With PBEsol (partly with r2SCAN force constants) + T-matrix and Boltzmann transport, we obtain for Se on C's site in 3C-SiC (F-43m) (charge +2, no free-carrier scattering, 1e20 defects/cm³) (remark: the same calculation in r2SCAN missed its lab check on dopants that give free carriers; may not be converged in the phonon mesh) a phonon thermal conductivity at 300 K with the defect's mass mismatch but unchanged force constants of 212 W/mK.